Computed values

When InP₄N₆ (space group C2/m, monoclinic) is calculated with r2SCAN meta-GGA, the G is 35 GPa and the modulus of elasticity in tension is 91 GPa.
We ran r2SCAN meta-GGA on Sr₄Al₇Ge₁₆ (space group P4̄3n, cubic) and found that its formation energy from the elements is -0.28 eV atom⁻¹.
We ran r2SCAN meta-GGA on the (101) Cs₅SiBiAs₂ surface (space group P2₁/m, monoclinic) and found that its surface energy σ is 0.14 J/m².
When Nd₉Th (space group R3̄m, rhombohedral) is calculated with r2SCAN+rVV10 (remark: 4f moments left out), the maximum local magnetic moment is 0.26 μB, the spontaneous magnetization is 0.00 T, the unsigned degree of spin polarisation at E_F is 0.00 % and the E(lowest non-FM order) − E(FM) is -41 meV per magnetic atom.